Computed values

When an H atom (neighbours In at 1.82 Å (which has 4 O); nearest O at 2.57 and 2.75 Å) at interstitial H (charge -1; as H on metal; nearest metals In at 1.8 Å, Ga at 2.7 Å, Zn at 2.9 Å, Ga at 2.9 Å and In at 2.9 Å) in amorphous InGaZnO4 (cooled at 3 K/ps) is calculated with r²SCAN (remark: such values missed their lab check, which had only other elements; a learned potential made the glass; usually not the lowest form at this charge; includes a lasting rearrangement of the glass), the quadrupole coupling C_Q of ²H is 0.044 MHz and the field-gradient asymmetry η is 0.15.
We ran LAK on r2SCAN geometries on an H atom (of a hydroxyl; nearest O at 0.986 and 1.69 Å; its O has In at 2.24 Å (which has 5 O), In at 2.29 Å (6 O), In at 2.31 Å (5 O)) at an O vacancy holding two H (charge +2; as one H on metal and a hydroxyl; the missing O was bonded to 1 In, 1 Ga and 1 Zn; nearest metals Ga at 1.8 Å, Zn at 2.1 Å, In at 2.1 Å, Ga at 3.0 Å and Zn at 3.6 Å) in amorphous oxide with a metal composition of In:Ga:Zn = 2:1:1 (remark: such values missed their lab check, which had only other elements; a learned potential made the glass; includes a lasting rearrangement of the glass) and found that its quadrupole coupling C_Q of ²H is 0.221 MHz and its field-gradient asymmetry η is 0.06.
We ran r²SCAN on an H atom (neighbours Ga at 1.58 Å (which has 3 O), Zn at 2.05 Å (4 O); nearest O at 2.40 and 2.52 Å) at interstitial H (charge -1; as H on metal; nearest metals Ga at 1.6 Å, Zn at 2.1 Å, Ga at 2.7 Å, Ga at 3.1 Å and Ga at 3.2 Å) in amorphous oxide with a metal composition of In:Ga:Zn = 1:2:1 (remark: such values missed their lab check, which had only other elements; a learned potential made the glass; usually not the lowest form at this charge; includes a lasting rearrangement of the glass) and found that its quadrupole coupling C_Q of ²H is 0.072 MHz and its field-gradient asymmetry η is 0.21.
We ran HSE06 on r2SCAN geometries on an H atom (of a hydroxyl; nearest O at 0.990 and 1.57 Å; its O has In at 2.08 Å (which has 5 O), In at 2.20 Å (6 O), In at 2.58 Å (7 O)) at interstitial H (charge -1; as a hydroxyl; nearest metals In at 2.6 Å, In at 2.7 Å, In at 2.7 Å, In at 2.8 Å and In at 2.9 Å) in amorphous oxide with a metal composition of In:Ga:Zn = 10:1:1 (remark: such values missed their lab check, which had only other elements; a learned potential made the glass; it may ionize in a larger cell; metals trap two of the electrons, and in HSE06 such forms are almost never as stable as charge +1) and found that its quadrupole coupling C_Q of ²H is 0.208 MHz and its field-gradient asymmetry η is 0.01.